{"compound": "CuBiS2 (11-20) surface", "space_group": "R-3m", "system": "thickness t = 8.3 Å", "method": "DFT-PBEsol", "E_surf [J/m2]": 0.24}
{"compound": "CaPdCd (100) surface", "space_group": "Pnma", "system": "thickness t = 10.8 Å", "method": "PET-OMat-S (machine-learned potential)", "E_surf [J/m2]": 0.89}
{"compound": "Ge4C (11-20) surface", "space_group": "R-3m", "system": "thickness t = 7.4 Å", "method": "hybrid DFT (HSE06)", "remark": "doubtful: it includes the strain energy of another functional's geometry", "E_surf [J/m2]": 0.80}
{"compound": "RbBiF6 (rubidium hexafluorobismuthate)", "space_group": "R-3", "system": "(11-20) surface plane, thickness t = 3.9 Å", "method": "SevenNet-l3i5 (machine-learned potential)", "E_surf [J/m2]": 0.07}
{"compound": "Rb2Te5 (110) surface", "space_group": "C2/m", "system": "thickness t = 20.2 Å", "method": "rMS-RPBEl", "remark": "doubtful: it includes the strain energy of another functional's geometry", "E_surf [J/m2]": 0.05}
{"compound": "LaAgZn2 (110) surface", "space_group": "Fm-3m", "system": "thickness t = 9.7 Å", "method": "DFT (r2SCAN)", "E_surf [J/m2]": 0.90}
{"compound": "Y3NiIn3Sn2", "space_group": "P-62m", "system": "(10-10) surface, 6.5 Å film", "method": "mBEEF", "remark": "doubtful: it includes the strain energy of another functional's geometry", "E_surf [J/m2]": 0.83}
{"compound": "Sc6ZnAl5 (010) surface", "space_group": "Cmmm", "system": "thickness t = 7.1 Å", "method": "hybrid DFT (HSE06)", "remark": "doubtful: it includes the strain energy of another functional's geometry", "E_surf [J/m2]": 1.44}
{"compound": "Mg3La4Co2 (110) surface", "space_group": "P2/m", "system": "thickness t = 6.6 Å", "method": "HSE03", "remark": "doubtful: it includes the strain energy of another functional's geometry", "E_surf [J/m2]": 0.89}
{"compound": "Ca2WO5", "space_group": "C2", "system": "(001) surface, 21.5 Å film", "method": "DFT-PBEsol", "E_surf [J/m2]": 0.63}
{"compound": "hcp hafnium metal (0001) surface", "system": "thickness t = 12.5 Å", "method": "DFT-PBEsol", "E_surf [J/m2]": 1.88}
{"compound": "Y2Cu6Al (10-10) surface", "space_group": "P-3m1", "system": "thickness t = 13.9 Å", "method": "DFT (r2SCAN)", "E_surf [J/m2]": 1.35}
{"compound": "Mg3Ir2CuIn3 (10-10) surface", "space_group": "P-62m", "system": "thickness t = 19.8 Å", "method": "DFT-PBEsol", "E_surf [J/m2]": 1.39}
{"compound": "CaTiF6", "space_group": "C2/m", "system": "(100) surface, 12.3 Å film", "method": "hybrid DFT (HSE06)", "E_surf [J/m2]": 0.30}
{"compound": "Sr5O4 (001) surface", "space_group": "I4/m", "system": "thickness t = 10.4 Å", "method": "HISS+SOC", "remark": "doubtful: it includes the strain energy of another functional's geometry", "E_surf [J/m2]": 0.39}
{"compound": "KScRu2O6 (100) surface", "space_group": "Imm2", "system": "thickness t = 8.4 Å", "method": "hybrid DFT (HSE06)", "remark": "doubtful: it includes the strain energy of another functional's geometry", "E_surf [J/m2]": 1.02}
{"compound": "La4CoBi2", "space_group": "I4/mmm", "system": "(100) surface, 7.4 Å film", "method": "HISS", "remark": "doubtful: it includes the strain energy of another functional's geometry", "E_surf [J/m2]": 0.76}
{"compound": "NiAu (001) surface", "space_group": "P4/nmm", "system": "thickness t = 6.9 Å", "method": "DFT (LDA)", "E_surf [J/m2]": 1.33}
{"compound": "Ta2Fe3Ga (10-10) surface", "space_group": "P63/mmc", "system": "thickness t = 8.3 Å", "method": "HSEsol", "remark": "doubtful: it includes the strain energy of another functional's geometry", "E_surf [J/m2]": 2.70}
{"compound": "In3Ga2As4Sb (010) surface", "space_group": "Cm", "system": "thickness t = 8.5 Å", "method": "PET-OMat-S (machine-learned potential)", "E_surf [J/m2]": 0.44}
{"compound": "InBP2 (11-20) surface", "space_group": "P3m1", "system": "thickness t = 7.2 Å", "method": "DFT-PBEsol", "E_surf [J/m2]": 0.04}
{"compound": "Ag3Cu2Al2 (11-20) surface", "space_group": "R3m", "system": "thickness t = 7.0 Å", "method": "DFT-PBEsol", "E_surf [J/m2]": 1.17}
{"compound": "ScAsS (100) surface", "space_group": "P4/nmm", "system": "thickness t = 7.3 Å", "method": "DFT (r2SCAN)", "E_surf [J/m2]": 0.62}
{"compound": "GaAlAsSb", "space_group": "Pmm2", "system": "(100) surface, 10.5 Å film", "method": "HISS", "remark": "doubtful: it includes the strain energy of another functional's geometry", "E_surf [J/m2]": 0.70}
{"compound": "YNi4Ga2Al", "space_group": "R-3m", "system": "(11-20) surface, 10.0 Å film", "method": "DFT (r2SCAN)", "E_surf [J/m2]": 1.67}
{"compound": "Au6In3Sb2", "space_group": "P21/c", "system": "(010) surface, 11.3 Å film", "method": "DFT-PBEsol", "E_surf [J/m2]": 0.59}
{"compound": "Cu2Ge (001) surface", "space_group": "P4/nmm", "system": "thickness t = 11.9 Å", "method": "MACE-MPA-0 (machine-learned potential)", "E_surf [J/m2]": 0.69}
{"compound": "Ta4Rh5In", "space_group": "P4/mmm", "system": "(101) surface, 8.5 Å film", "method": "MACE-MPA-0 (machine-learned potential)", "E_surf [J/m2]": 2.16}
{"compound": "Mo4BSi (101) surface", "space_group": "P4/mcc", "system": "thickness t = 5.5 Å", "method": "DFT (LDA)", "remark": "doubtful: it includes the strain energy of another functional's geometry", "E_surf [J/m2]": 3.03}
{"compound": "Y3NiZn2Al3 (10-10) surface", "space_group": "P-62m", "system": "thickness t = 6.0 Å", "method": "SevenNet-0 (machine-learned potential)", "E_surf [J/m2]": 1.06}
{"compound": "Mg2Ga2Al3 (100) surface", "space_group": "C2/m", "system": "thickness t = 14.2 Å", "method": "hybrid DFT (HSE06)", "remark": "doubtful: it includes the strain energy of another functional's geometry", "E_surf [J/m2]": 0.75}
{"compound": "Pt2Cu (001) surface", "space_group": "I4/mmm", "system": "thickness t = 11.2 Å", "method": "SCAN+rVV10", "remark": "doubtful: it includes the strain energy of another functional's geometry", "E_surf [J/m2]": 2.43}